Formula & System & Method & Calculated smallest direct gap [eV] \\
\hline
BiSbSe2Te & isolated sheet, bilayer, 180° twist, Se on top of Se & PBE0@PBE & 2.024 \\